amorphous InGaZnO4 (cooled at 3 K/ps), Zn atom (bonded to 6 O at 2.04 to 2.46 Å), defect-free, quenched sample 8; r2SCAN with semicore states (remark: such values missed their lab check; a learned potential made the glass); ⁶⁷Zn quadrupole coupling C_Q (eQV_zz/h): -12.8 MHz